First-principles data

PBE gives Pb6S5Se [P-6m2] a hole effective mass (harmonic mean over directions) of 0.260 m_0.